At the r2SCAN meta-GGA level, substitutional Mn on a Ti site at the C54 TiSi2(001)/Ta-terminated WC-type TaN(0001) coincidence interface (solute density one per 1.38 nm², 7:19 coincidence cell, 4.2° rotation, TaN strained by -1.2% and -1.8%, cell setting with a shortest and c longest) (remark: not checked against measurements; an idealized interface, with no sites tried inside the TaN; the host has moments that may be an artifact; the conductor would break within itself first) shows an E_seg^surf for solute left on TaN after separation (reference: substitutional site in bulk TiSi2, negative if bound) of -0.27 eV. According to r2SCAN meta-GGA, the Si→W substitution at the coincident-site-lattice interface of C54 TiSi2(001) and cubic 3C-SiC(111) (Si-terminated) (solute density one per 0.59 nm², 3:7 coincidence cell, 10.7° rotation, SiC strained by 1.6% and 1%, cell setting with a shortest and c longest) (remark: not checked against measurements; an idealized interface, with no sites tried inside the SiC; includes a transfer of charge that parted faces wouldn't have) has an E_seg^surf for solute left on SiC after separation (reference: substitutional site in bulk TiSi2, negative if bound) of 0.89 eV.